## Ba$_6$TeSe$_3$S$_2$ (C2/m)
r²SCAN+rVV10 shifted to the HSE06 gap results
n$_∞$: 2.20
optical permittivity ε$_{opt}$: 4.83
real refractive index (589 nm): 2.34
zero-frequency electronic birefringence Δn(0): 0.002
Δn at 589 nm: 0.008
optical absorption edge at 1 μm⁻¹ (direct transitions only): 2.84 eV

## IrCdCa$_2$O$_6$ (R$\bar{3}$)
r²SCAN shifted to the HSE06 gap results
n$_∞$: 2.44
optical permittivity ε$_{opt}$: 5.95
real refractive index (589 nm): 3.02
zero-frequency electronic birefringence Δn(0): 0.052
Δn at 589 nm: 0.294
optical absorption edge at 1 μm⁻¹ (direct transitions only): 2.12 eV